ordered Ta0.5Nb0.5C in R-3m, dilute Te impurity / r2SCAN / E_sol(Te_Nb) 5.93 eV / Nb-site substitutional solution enthalpy of Te at solute saturation 6.10 eV / misfit volume of substitutional tellurium on the niobium sublattice 5.4 Å3